{"formula": "amorphous In-Ga-Zn oxide (In:Ga:Zn = 3:1:2)", "case": "O atom (bonded to 2 In and 1 Ga; 1.80 Å from the defect) at interstitial H (charge +1; as a hydroxyl; nearest metals Zn at 2.4 Å, In at 2.5 Å, In at 2.7 Å, Ga at 3.0 Å and In at 3.0 Å)", "xc": "r2SCAN meta-GGA", "remark": "such values missed their lab check; a learned potential made the glass", "¹⁷O quadrupolar coupling constant C_Q [MHz]": 3.92, "EFG tensor asymmetry": 0.69}
{"formula": "gas-phase dissociative electron attachment e⁻ + MnCpF → MnCp + F⁻", "xc": "PBE0-D3(BJ)//ωB97X-D3(BJ)", "remark": "not checked against measurements", "thermochemical onset at 0 K [eV]": 2.10}
{"formula": "ordered PbZr0.5Ti0.5O3", "sg": "R3m", "case": "La-on-Pb substitution, on the 3a site with 9 O neighbours at a mean 2.77 Å", "xc": "DD-RSH-CAM", "remark": "a lower state may be missing; a further charge may be stable; this method missed its lab check", "highest stable charge state [e]": 1, "lowest thermodynamically stable charge state [e]": 0.00}
{"formula": "monoclinic hafnia", "sg": "P21/c", "case": "Cr-on-Hf substitution, charge +1, spin 1/2, about C1 symmetry, nucleus: Hf with 7 O at 2.05 to 2.28 Å, 3.32 Å from the atom with the most spin", "xc": "HSE06 hybrid DFT", "remark": "hardly checked against measurements for such a metal; the isotropic part lacks core polarization", "¹⁷⁷Hf HFC principal value Aii (lowest in magnitude) [MHz]": 11.9, "hafnium-177 hyperfine interaction tensor eigenvalue with the middle absolute value [MHz]": 12.2, "¹⁷⁷Hf A-tensor eigenvalue of largest magnitude [MHz]": 14.6}